* Zn28.1Zr12.1Ga3O56.8 glass: r²SCAN+rVV10 (remark: a learned potential made the glass) ion-clamped dielectric constant 4.27, zero-frequency dielectric constant 17.6